Calculated properties

iridium monosilicide (IrSi) (Pnma, orthorhombic), Nb in solid solution, chemical-potential range limited by precipitation of the pure elements or by vacancies forming spontaneously, without other compounds as competing phases by RPBE on r2SCAN geometries (remark: not checked against measurements) -> equilibrium Ea for interstitial diffusion from the ground-state site, Ir-rich 3.53 eV, equilibrium Ea for interstitial diffusion from the ground-state site, Si-rich 4.11 eV
isolated Co adatom on a pseudomorphic Ru monolayer on Rh(111) by r2SCAN+rVV10 (remark: this method missed its lab check on metal adatoms; the program warned about an electronic state; the slab's magnetism may be an artefact; the added element's arrangement is assumed) -> energy change on adsorbing an isolated atom on the surface (negative if bound) -4.218 eV
a-InGaZnO (In:Ga:Zn = 1:4:1), O atom (bonded to 3 Ga; 2.96 Å from the defect) at interstitial H (charge +1; as a hydroxyl; nearest metals Ga at 2.3 Å, In at 2.5 Å, In at 2.5 Å, Ga at 2.6 Å and Ga at 2.8 Å) by r2SCAN (remark: such values missed their lab check; a learned potential made the glass) -> ¹⁷O quadrupolar coupling constant C_Q 5.88 MHz, electric-field-gradient (EFG) asymmetry η 0.39
non-crystalline SiBCN with 8 atom % H (represented by Si28B24N54C8H10), reaction B-N + CH3OH → B-OCH3 + H-N of one molecule with one B-N bond, site: one bond selected for low TS energy, length: 1.45 Å, attacked B neighbours: 3 N, leaving N neighbours: 1 H + 2 B, angles to the bond at N: 104°, 118° by r2SCAN on r2SCAN+rVV10 geometries (remark: the same calculation in r2SCAN+rVV10 missed its lab check on reaction energies; the glass is a bond-switching model; this glass's gap and easiest reactions may be those of defects; the attacked bond doesn't fully break) -> E(product) − E(empty glass) − E(free molecule) -1.82 eV
H-transfer step from adsorbed CCCHCHO to the Ir(100) surface, CCCHCHO* → CCCHCO* + H* by harmonic transition-state theory on optB88-vdW//rev-vdW-DF2 (remark: the same calculation in rev-vdW-DF2 missed its lab check on barriers) -> log10 of the forward rate coefficient in s⁻¹ at 200 °C 8.3, log10 of the forward rate coefficient in s⁻¹ at 300 °C 9.3, log10 of the forward rate coefficient in s⁻¹ at 400 °C 9.9, log₁₀(k_−1/s⁻¹), reverse step, per site with θ = 1 for each reacting adsorbate, T = 300 °C 5.5
Ru(0001) with one hcp-bound O atom per four top-layer Ru atoms (2×2 periodicity), C atom (bonded to 2 H and 2 C) of intact adsorbed Si(nPr)(OMe)3, adsorbate coverage of 0.57 per nm² by r2SCAN+rVV10 -> r(C-H) 1.10 Å, d_min(C–C) 1.52 Å, max. C-C bond distance 1.54 Å, height z (z = 0 at the top heavy atom of the adsorbate-free surface) 2.4 Å
CH3 on Cl-precovered Mo(110) (8.9 Cl/nm²), simulation cell of 1.12 nm² in the surface plane by rev-vdW-DF2 (remark: this method missed its lab check on clean surfaces; the layer rearranges into a higher form than its reference, and a lower one may exist) -> adsorbate binding energy (negative = attractive) -1.14 eV, adsorption energy relative to that on the clean surface (positive = destabilized) 1.54 eV
wolfram (W) (Pm-3n, cubic), Fe_i defect by r2SCAN -> Bader charge on Fe -0.74 e, local magnetic moment on Fe 0.77 μB, relaxation volume 15.0 Å³, d_min(Fe-W) 2.20 Å
amorphous Nb2O5 network, reaction Nb-O + HCl → Nb-Cl + H-O of one molecule with one Nb-O bond, product state for one 2.09 Å Nb–O bond chosen for a low-energy transition state, attacked Nb bonded to 5 O, leaving O bonded to 2 Nb with a bond angle of 127° by r2SCAN+rVV10 (remark: a learned potential made the glass; other bonds change too; the molecule falls apart with no barrier; the attacked bond doesn't fully break) -> d(Nb–O) between the attacked and leaving atoms 2.32 Å, separation between the Nb under attack and the incoming molecule's Cl 2.60 Å, distance between the attacking molecule's chlorine and the transferring hydrogen 2.46 Å, distance between the leaving O and the transferred H 0.97 Å
[Pt(C2HO4)(H2O)3]⁺ = [Pt(C2O4)(H2O)2] + H2O + H⁺ (aqueous), ligand, in any protonation state: oxalate by ωB97M-V/C-PCM//B3LYP-D4 with no outer waters and a literature proton hydration energy (remark: the same calculation in ωB97M-V/SMD missed its lab check) -> pK_a at 25 °C -10.5
hydroxylated α-Al2O3(0001), with 15.3 bridging OH per nm², Hf atom (in a molecule with no bond to the surface; bonded to 4 O) of intact adsorbed Hf(OtBu)4, coverage 0.73 per nm² by HSE06 ΔSCF on r2SCAN+rVV10 geometries (remark: its lab check passed, but had no case like this; its calibration, in a metal, may not carry over; less sure for a transition metal in a compound) -> EB(Hf 4f7/2) (adsorbate-free surface E_vac = 0, calibrated to one experimental line) 20.58 eV
homogeneous gas-phase protolytic reaction between RhF6 and HCOOH producing Rh(HCOO)F5 and HF by PW6B95-D3(BJ)//ωB97X-D3(BJ) (remark: the same calculation in ωB97M-V missed its lab check on transition metals' reaction enthalpies; a species has a lower, rearranged form) -> ΔHr(T = 298 K) -73.9 kJ/mol